Ag₄Au₄Se₃S (space group No. 8); HSE06 (remark: doubtful: the cell and its end members may not have kept one structure); energy of mixing ΔE_mix (reference states: AgAuS and AgAuSe, both in space group P21/m): 2.165 meV atom⁻¹
Ag₄Au₄SeS₃ (space group No. 8); HSE06 (remark: doubtful: the cell and its end members may not have kept one structure); energy of mixing ΔE_mix (reference states: AgAuS and AgAuSe, both in space group P21/m): 2.499 meV atom⁻¹